Computed values

HISS predicts that In4GaAl3N8 (Cm) has a calculated widest gap in the density of states around EF of 2.677 eV and a calculated occupied-unoccupied gap of 2.677 eV.
hybrid DFT (HSE06) predicts that La substituting for Y in YCuSe2 (P21/c) (1 in 8) has a calculated widest gap in the density of states around EF of 1.788 eV and a calculated occupied-unoccupied gap of 1.788 eV.